Calculated properties

* Ca₄(CN₂)N₂ (P1̄): HSE06 hybrid DFT calculated energy gap 2.75 eV
* rocksaline MgMoN₂: HSE06 hybrid DFT calculated energy gap 1.22 eV
* AlB₄C₆N₂ (Amm2): HSE06 hybrid DFT calculated energy gap 1.27 eV
* Be3TeSe2 (I-4m2): r2SCAN+rVV10 calculated energy gap 2.49 eV